DFT results

Compound & System & Method & Remark & Result \\
\hline
hydroxylated α-cristobalite SiO2(101) (single silanols, 4.9 OH/nm²) & C atom (in C4H10AlO4; bonded to 3 H and O) of the adsorbed product of the step O-AlMe(OiPr)* + O3 → O-Al(OiPr)(OOOMe)* (earlier: AlMe2(OiPr) monomer binds at O-H and loses Me as CH4), θ = 0.61 nm⁻² & r²SCAN on r²SCAN+rVV10 geometries & the product may have lower forms & Bader charge of C (ground state) 0.46 e; Bader charge of C (with the core hole, counting its charge) -0.60 e; adsorbate's gain of Bader electrons with the core hole (which overstates the charge transfer) 0.07 \\
low-density amorphous InGaZnO4 (5.53 g/cm³) & O atom (bonded to 3 In; 3.34 Å from the defect) at interstitial H (charge -1; as a hydroxyl; nearest metals Ga at 2.3 Å, Zn at 2.6 Å, In at 2.8 Å, In at 2.8 Å and Zn at 2.9 Å) & r²SCAN & not checked against measurements; a learned potential made the glass; it may ionize in a larger cell; metals trap two of the electrons, and in HSE06 such forms are almost never as stable as charge +1; includes a lasting rearrangement of the glass; without the cell's charged background, about 0.2 eV higher per unit of positive charge; with the core hole its sign may differ & initial-state O 1s binding-energy shift (relative to its element's mean in the defect-free film) -0.81 eV; initial-state O 1s binding-energy shift (relative to the same atom without the defect) -0.16 eV \\
amorphous HfO2 with 6.7 OH per nm² & surface Hf atom (bonded to 7 O; 2.6 Å below the adsorbate-free surface's top heavy atom) beside intact adsorbed HfCp(NMe2)3, coverage 0.84 per nm² & HSE06 ΔSCF on r²SCAN+rVV10 geometries & its lab check passed, but had no case like this; one small patch, and a learned potential made the glass; its calibration, in a metal, may not carry over; at best metastable, as a reacted form is lower; a bond of the surface opens; less sure for a transition metal in a compound & core-level Hf 4f7/2 binding energy (from the vacuum level of the adsorbate-free surface, calibrated to one measured line) 21.11 eV \\